DFT results

amorphous mixed oxide of indium, gallium and zinc in the atomic proportions 5:1:6, O atom (neighbours In at 2.05 Å (which has 3 O), In at 2.10 Å (6 O), In at 2.19 Å (6 O); 3.58 Å from the defect) at an O vacancy with one H 2.7 Å away (charge 0; as H on metal; the missing O was bonded to 2 In and 2 Zn; the metals nearest to the vacant site are In at 2.0 Å, Zn at 2.0 Å, In at 2.2 Å, Zn at 2.7 Å and Ga at 3.6 Å)
functional: r²SCAN
remark: not checked against measurements; a learned potential made the glass; this form is never the stable one in HSE06
¹⁷O isotropic hfcc: -35.9 MHz
¹⁷O HFC tensor principal value of least magnitude: -22.7 MHz
¹⁷O hyperfine principal value (intermediate in magnitude): -23.1 MHz
¹⁷O HFC tensor principal value of greatest magnitude: -62.0 MHz